Compound	Symmetry	Case	Functional	Remark	Result	expt.
orthorhombic Sr$_{2}$NiIrO$_{6}$	Pmn2$_{1}$	-	r2SCAN+U	-	mass that the first step gives off as O2 2.5 %	-
2H-WS2	P63/mmc	-	r2SCAN+D4	-	density 7.53 g/cm³; energy above competing phases -921 meV/atom	density 7.5 g/cm³ (C7)
CuInMo3O8	P63mc	-	DFT (r2SCAN)	-	computed band gap 0.8 eV	-
MnTi2O6	Cmmm	neutral O vacancy, O-rich	DFT (r2SCAN)	-	defect formation energy 2.5 eV	-
tetragonal Zr$_{8}$Ru$_{2}$N$_{5}$	P4/nmm	-	DFT (r2SCAN)	-	net moment 0.0 μB/atom	-
tetragonal Ti$_{4}$Mo$_{5}$Al$_{23}$	P4/mmm	-	DFT (r2SCAN)	-	energy of formation -0.4 eV/atom	-
triclinic SrY$_{3}$Si$_{4}$	P$\bar{1}$	-	r2SCAN+rVV10	-	shear modulus 58 GPa; Young's modulus 140 GPa	-
cubic magnesium selenide (MgSe)	Pa$\bar{3}$	-	hybrid DFT (HSE06)	-	computed band gap 2.7 eV	MgSe (zinc blende, F-43m): band gap 4.05 eV (300 K)
antiperovskite Sr$_{3}$PbO	-	(110) surface plane	DFT (r2SCAN)	on (110), with the saddle 0.47 eV below the gas	barrier to splitting gaseous NH3 in r2SCAN 0.00 eV	-
trigonal gallium bismuthide (GaBi)	P$\bar{3}$m1	-	r2SCAN+rVV10	-	energy of formation 0.2 eV/atom	-
CaTi4SiN3	Cmcm	-	DFT (r2SCAN)	-	bulk modulus 124 GPa	-
wittichenite (BiCu$_{3}$S$_{3}$)	-	-	DFT (r2SCAN)	-	bulk modulus 47 GPa	-
CeGe₇O₁₆(101) surface	P1	-	DFT (r2SCAN)	perhaps lowered by a distortion	surface energy 1.1 J/m2	-
Ba21OSe6S8F12	P31m	-	DFT (r2SCAN)	-	volume 28 Å³/atom	-
orthorhombic TaPt$_{2}$	Cmcm	(010) surface plane	DFT (r2SCAN)	-	surface energy 2.5 J/m2	-
BaBi2S4	Pnma	-	hybrid DFT (HSE06)	-	net moment 0.0 μB/atom	-